Computed values

HSE06 run on rhombohedral LaAlO3 (space group R-3c), Bi on Al's site, net spin 1 μB at charge +1 and 0 μB at charge 0 (remark: one charge is never the lowest (negative U); such values missed their lab check) finished: emission width at 0 K (electron capture at charge +1) = 0.44 eV, emission width at 0 K (hole capture at charge 0) = 0.48 eV